DFT results

Compound, Method, Remark, Elastic modulus [GPa], Average coordination number, avg. bond length [Å], Formation energy [eV/atom], Pressure (p) [GPa]
C₃₅Si₃₁H₁₈N₁₆ glass (ρ = 2.638 g/cm³), r2SCAN+rVV10, a learned potential made the glass, 219, 3.70, 1.790, -0.137, 2.4
C₉₀H₁₀ glass (ρ = 2.326 g/cm³), r2SCAN+rVV10, a learned potential made the glass, 296, 3.19, 1.448, 0.529, 2.3
C₆₁Si₂₈H₆N₅ glass (ρ = 2.060 g/cm³), r2SCAN+rVV10, a learned potential made the glass, 142, 3.34, 1.746, 0.376, -3.2
C₅₇H₄₃ glass (ρ = 1.825 g/cm³), r2SCAN+rVV10, a learned potential made the glass, 126, 3.38, 1.475, 0.146, 7.3